First-principles data

At the DFT (PBE) level, Co3IrSi8 (Cmmm, No. 65) (remark: doubtful: it includes the strain energy of another functional's geometry) shows an E_form of -0.44 eV/atom. According to DFT (PBE), Li2BiNbO6 (Amm2, No. 38) (+3% axial strain in the [010] direction) has a maximum first-shell bond length around niobium of 2.004 Å and an average lateral strain of -0.774 %. At the DFT (PBE) level, Ti3NbO8 (P2/m, No. 10) (under biaxial strain of +3% in the (100) plane) shows a V/N of 11.3 Å3/atom. At the PET-MAD-S 1.6 (machine-learned potential) level, B19 TiPd (Pmma) (+1.5% uniaxial strain along [010]) (remark: without LO-TO splitting) shows a highest phonon wavenumber at q = 0 (without LO–TO splitting) of 242 cm^-1. According to DFT (PBEsol), NiV2 (Fm-3m, No. 225) has a frequency of the lowest Γ-point optical mode (negative values denote imaginary frequencies) of 229.6 cm^-1. According to PET-MAD-S 1.6 (machine-learned potential), SrHfCl2 (P-3m1, No. 164) has an elastic stiffness coefficient c44 of 34.78 GPa, a ν_VRH of 0.188, a polycrystalline P-wave velocity of 3.740 km s⁻¹, an aggregate shear-wave velocity VS of 2.318 km s⁻¹ and a Debye temperature ΘD from the average sound velocity of 274.1 K. According to DFT (PBEsol), MnAuNiIn (F-43m, No. 216) has a V/N of 15.4 Å3/atom. At the DFT (PBEsol) level, ferroelectric lithium metatantalate shows a frequency of the lowest Γ-point optical mode (negative values denote imaginary frequencies) of 138.1 cm^-1. At the DFT (PBE) level, NbCo2NiSi2 (Pmn2_1, No. 31) (using the VCo2NiSi2 cell parameters) shows an average DOS within approximately ±0.4 eV of the Fermi level of 0.699 states/eV per atom. At the DFT (PBE) level, Cs2MoNaF6 (Fm-3m, No. 225) shows a frequency of the lowest Γ-point optical mode (negative values denote imaginary frequencies) of 67.89 cm^-1. According to DFT (PBE), CoPdSi (F-43m, No. 216) has an average DOS within approximately ±0.2 eV of the Fermi level of 0.620 states/eV per atom, a mean Fermi speed of 4.302 10⁵ m/s, a Voigt–Reuss–Hill shear modulus of 58.95 GPa, an E_Hill of 158.8 GPa, an elastic stiffness coefficient c11 of 295.5 GPa and an elastic stiffness coefficient c12 of 112.0 GPa. At the DFT (PBE) level, Al3P2As (C222_1, No. 20) shows a directionally averaged hole effective mass (harmonic mean) of 0.315 m_0.